r2SCAN run on barium titanium borate (R-3m) finished: theoretical smallest direct gap = 2.60 eV